First-principles data

r²SCAN gives the MnIr3Al4(112) surface (#47) a specific surface energy of 1.74 J m⁻². r²SCAN gives the K2C2(102) surface (#142) a specific surface energy of 0.29 J m⁻².